Calculated properties

1. LiCu2Cd (space group P63/mmc), (10-10) surface, 11.0 Å film: DFT (PBEsol) surface energy 1.3 J/m²
2. Fe5Ni2 (space group C2/m): PET-OMat-S (machine-learned potential) lowest optical phonon at the zone centre (negative if imaginary) 85.36 cm⁻¹
3. ordered Ge0.125Si0.875 (space group P-43m, cubic): DFT (PBEsol) lattice constant a 5.457 Å
4. Sn3ZnO4 (space group Pmm2, orthorhombic), 2D slab, 1 ML: PBE+D3(BJ) hole mass (harmonic mean over directions) 4.323 m_e
5. zinc-blende indium(III) arsenide (space group F-43m, cubic), In_{i}× center, periodic cell with 32 atoms: AM05 calculated gap between filled and empty levels 0.000 eV
6. face-centered cubic lanthanum: DFT (PBEsol) density of states within about 0.4 eV of the Fermi level 1.625 states/eV per atom
7. In3Ga3AsP4Sb (space group Pm, monoclinic): DFT (PBE) density 4.737 g/cm³, mean distance to the nearest neighbour 2.489 Å, lattice constant a 7.230 Å, lattice constant b 4.166 Å, lattice constant c 10.18 Å, β of the conventional cell 90.65 °
8. Nb3VO8 (space group C222, orthorhombic): DFT (PBEsol) density of states within about 0.4 eV of the Fermi level 0.306 states/eV per atom